DFT results

| Formula | Symmetry | Theory | Harmonic average of the effective mass of holes over crystal directions [m_e] | GH [GPa] | Hill-averaged Young's modulus [GPa] | C11 [GPa] | C12 [GPa] |
|---|---|---|---|---|---|---|---|
| AlInCr2O8 | P-3m1 | PBEsol | 1.427 | 18.35 | 48.85 | 119.8 | 93.24 |